Simulation summary

* rhombohedral In₂Al₅P₃As₄ in R3m: DFT (r2SCAN) lowest optical phonon at the zone centre (negative if imaginary) 38.05 cm⁻¹, mean electronic relative permittivity 8.446, long-wavelength refractive index (mean over directions) 2.906
* tetragonal BaIr₂As₂ in I4/mmm: PET-MAD-S 1.6 (machine-learned potential) lowest optical phonon at the zone centre (negative if imaginary) 74.25 cm⁻¹
* tetragonal Ta₄Ru₃Al in P4/mmm: DFT-PBEsol lowest optical phonon at the zone centre (negative if imaginary) 51.16 cm⁻¹
* Cs2AlF5 in P4/mmm: DFT (LDA) lowest optical phonon at the zone centre (negative if imaginary) 67.23 cm⁻¹